## LiB$_{2}$F$_{7}$ (P$\bar{1}$, #2)
r2SCAN results
K$_{0}$: 13 GPa

## Li4MnH6 (Im-3m)
r2SCAN results
remark: the magnetic order is undecided
magnetization M: 0.00 μ_B/atom

## ScIr$_{3}$B$_{2}$ (P6/mmm, #191)
PBE results
maximum on-site magnetic moment: 0.23 μ_B
μ_0M_s: 0.05 T
spin polarization ratio at the Fermi energy (absolute value): 23 %
FM stabilisation energy against the most favourable competing order: 8 meV per magnetic atom

## NaTiCl$_{3}$ (Pnma, #62)
r2SCAN+U+rVV10 results
formation energy from the elements: -1.94 eV/atom

## pyrite-type PtP$_{2}$ (Pa$\bar{3}$, #205)
HSEsol results
magnetization M: 0.00 μ_B/atom

## PrFeCo3Si4 (I4/mmm)
r2SCAN results
G: 109 GPa
Young's modulus: 269 GPa

## Mn$_{5}$Co$_{2}$Ga (Pmn2$_{1}$, #31)
r2SCAN results
maximum on-site magnetic moment: 3.65 μ_B
μ_0M_s: 0.66 T
spin polarization ratio at the Fermi energy (absolute value): 10 %

## Fe3O2(SO4)2 (P-1)
r2SCAN results
formation energy from the elements: -1.49 eV/atom

## EuGa (Cmcm, #63)
PBE results
magnetization M: 3.58 μ_B/atom

## WRe (Pm$\bar{3}$m, #221)
r2SCAN results
magnetization M: 0.00 μ_B/atom

## CaRu$_{2}$Ge$_{2}$ (P4/nmm, #129)
r2SCAN results
density: 7.16 g/cm^3
energy relative to the most stable decomposition products: 59 meV atom⁻¹
cohesion energy: 4.99 eV/atom
electronic density of states at the Fermi level N(E$_{F}$): 0.45 per eV per atom

## Sc$_{7}$Zr$_{6}$B$_{16}$ (R$\bar{3}$m, #166)
r2SCAN results
remark: the magnetic order is undecided
maximum on-site magnetic moment: 0.44 μ_B
μ_0M_s: 0.09 T
spin polarization ratio at the Fermi energy (absolute value): 8 %